Computed values

RPBE ΔSCF on r2SCAN+rVV10 geometries run on uncovered (111) face of CoSi₂ with a terminal silicon–cobalt–silicon trilayer, O atom (bonded to N, and to Si of the surface) of intact adsorbed NO, surface coverage 0.91 nm⁻² (remark: its lab check passed, but had no case like this) finished: O 1s core-electron binding energy (CEBE) from EF on a scale anchored to one measured line = 531.17 eV
DFT (LDA) run on w-Ga₀.₇₅Sc₀.₂₅N:In with In at 4.17% of cation sites, 0 GPa, one Ga₃₄Sc₁₂In₂N₄₈ quasirandom supercell, spatially uniform +P to −P switching through P6_3/mmc (remark: not checked against measurements) finished: ΔEsw (switching barrier) = 250.8 meV per formula unit, reaction energy of polarization switching, E_final − E_initial, without dopant rearrangement = 3.6 meV per formula unit, switched charge density along c divided by two (Ps) = 122.8 μC/cm²
r2SCAN+rVV10 run on charge-compensated Dy-doped tetragonal HfO₂ (P42/nmc) with Dy on 6.25% of cation sites and vacancies on 1.56% of O sites, zero external stress, random alloy modelled by one Hf₃₀Dy₂O₆₃ SQS finished: crystal volume per cation-sublattice site = 33.13 Å3
LAK on r2SCAN geometries run on amorphous In-Zn oxide (In:Zn = 1:3), O atom (bonded to 4 Zn; 3.45 Å from the defect) at an O vacancy holding one H (charge -1; as H on metal; the missing O was bonded to 1 In and 3 Zn; nearest metals Zn at 1.9 Å, Zn at 2.0 Å, Zn at 2.1 Å, In at 2.1 Å and Zn at 3.0 Å) (remark: such values missed their lab check; a learned potential made the glass; it may ionize in a larger cell; metals trap two of the electrons, and in HSE06 such forms are almost never as stable as charge +1) finished: C_Q (e²qQ/h) of ¹⁷O = 2.27 MHz
transition-state theory on ωB97M(2)//PBE0-D3(BJ) run on gas-phase reaction AlH2(NiPr2) → AlH + HNiPr2 (remark: not checked against measurements; the program warned about an electronic state) finished: base-10 logarithm of the high-pressure limiting rate constant (in s⁻¹) at 200 °C = -17.6, base-10 logarithm of the high-pressure limiting rate constant (in s⁻¹) at 300 °C = -12.2, base-10 logarithm of the high-pressure limiting rate constant (in s⁻¹) at 400 °C = -8.4
PBEsol (partly with r2SCAN force constants) + T-matrix and Boltzmann transport run on zinc blende indium arsenide, substitutional Sb on the As site (Sb(As)), neutral charge state, defect density 1×10²⁰ cm⁻³ (remark: the same calculation in r2SCAN missed its lab check; the host's gap nearly or wholly closes in this functional) finished: mean rate of pure mass-difference scattering of phonons by defects at 0.5 THz = 0.013 ns⁻¹, mean rate of pure mass-difference scattering of phonons by defects at 1 THz = 0.52 ns⁻¹, mean rate of pure mass-difference scattering of phonons by defects at 1.5 THz = 4.8 ns⁻¹, mean rate of pure mass-difference scattering of phonons by defects at 2 THz = 2.4 ns⁻¹
scalar-relativistic r2SCAN run on isolated system of one neutral magnesium atom and one neutral bismuth atom, lowest state found, repulsive part of V(R), classical collision of moving Bi with stationary Mg, lab-frame projectile energy (remark: not checked against measurements) finished: nuclear stopping cross section at 960 eV = 747 eV Å², nuclear stopping cross section at 2879 eV = 1360 eV Å², nuclear stopping cross section at 9598 eV = 2330 eV Å², nuclear stopping cross section at 28795 eV = 3460 eV Å²
ωB97M-V//ωB97X-D3(BJ) run on gaseous InH2(PMe3), name: dihydrido(trimethylphosphine)indium (remark: not checked against measurements) finished: adiabatic electron affinity Eea = 0.94 eV